{"formula": "YAl2Si2", "sg": "P-3m1", "case": "(11-20) facet, 8.4 Å slab", "xc": "r2SCAN+SOC", "remark": "doubtful: it includes the strain energy of another functional's geometry", "surface formation energy [J/m^2]": 1.21}
{"formula": "Ca2PbF6", "sg": "P-3m1", "case": "(10-10) surface, 13.9 Å film", "xc": "SevenNet-0 (machine-learned potential)", "surface formation energy [J/m^2]": 0.57}